Calculated properties

Within r2SCAN, rhombohedral Ba$_2$LaPt$_3$Sn$_3$ in R32, rhombohedral (remark: doubtful: the cell and its end members may not have kept one structure) is found to have a ΔH$_{mix}$ relative to BaPtSn (P-6m2) and LaPtSn (P-6m2) of 37.30 meV per atom.